DFT results

HSE06 run on FeF4 (iron fluoride) (No. 19) finished: calculated band gap E_g = 3.15 eV
r2SCAN run on Ca-Pt-Ag compound Ca6PtAg (No. 38) finished: L* value = 86, a* value = -2, CIELAB b* = 11, chroma in the CIE L*a*b* colour space = 11
r2SCAN run on Y2NiIr4P3 (yttrium nickel iridium phosphide) (No. 115) finished: modulus of the Ni atomic spin moment with SO coupling = 0.00 Bohr magnetons
r2SCAN run on Mg2Pd3Cu3 (Pmmm) finished: nearest-neighbour Cu–Cu distance = 2.62 Å, d_NN(Mg–Pd) = 2.63 Å, d_NN(Pd–Cu) = 2.66 Å
r2SCAN run on Sr-In compound Sr2In (No. 63) finished: enthalpy of formation = -0.34 eV atom⁻¹
r2SCAN run on Pt-Zn-Al compound Pt8Zn2Al (No. 12) finished: imaginary part of the interband dielectric function at 3 eV = 13, imaginary part of the interband dielectric function at 5 eV = 5.7
r2SCAN run on Sr2Rh5InSi2 (P4/mbm) finished: shear modulus G = 31.9 GPa, modulus of elasticity = 87.7 GPa, Poisson ratio = 0.38, ρ_calc = 8.14 g/cm³, bulk modulus = 117 GPa, Ranganathan–Ostoja-Starzewski anisotropy index = 4.9
r²SCAN+rVV10 run on BPSe4 (No. 23) (remark: elastically unstable) finished: single-crystal elastic constant C44 = 13.5 GPa, single-crystal elastic constant C55 = 4.1 GPa, single-crystal elastic constant C66 = -0.7 GPa
r²SCAN+rVV10 shifted to the HSE06 gap run on C15H10N4O2 (No. 2) finished: refractive index n at 35° from [100] (λ = 589 nm) = 1.70, n(589 nm) at 46° from the b axis = 1.90, principal index of refraction at λ = 589 nm with vibration direction 39° from c = 2.11
r²SCAN + SOC run on CaTaF7 (calcium tantalum fluoride) (No. 11) finished: r2SCAN-calculated gap including spin-orbit effects = 6.16 eV
r2SCAN run on MgCu2As2 (magnesium copper arsenide) (No. 139) finished: reflectivity for light of wavelength 450 nm = 43 %, reflectivity for light of wavelength 550 nm = 41 %, reflectivity for light of wavelength 633 nm = 53 %, reflectivity for light of wavelength 650 nm = 55 %
r2SCAN run on Y-Mg-Ga compound YMg2Ga2 (No. 139) finished: bulk modulus = 63 GPa